1. HfCo4Al8 (I4/mmm): PBE lattice parameter along the a axis 8.414 angstrom, lattice parameter c 5.062 angstrom
2. monoclinic ordered LuGa₀.₅Al₀.₅O₃ (Cm): PBE cell volume per atom 12.0 Å3/atom
3. rhombohedral MgLi (R-3m), fixed MgAg cell: PBEsol calculated energy band gap 0.00 eV
4. fcc Fe: PBE (remark: not the ground state) bulk modulus B0 211 GPa; vs experiment: bulk modulus = 127 GPa (fcc, zero-pressure term of linear pressure fit, synchrotron X-ray diffraction)